Calculated properties

tetragonal ordered Sn$_{0.2}$Si$_{0.3}$Ge$_{0.5}$ in I$\bar{4}$m2, No. 119 by DFT-PBEsol -> lattice constant a 4.067 Å, c-axis lattice parameter 28.93 Å, theoretical density 4.752 g/cm^3, nearest-neighbor distance averaged over all atoms 2.463 Å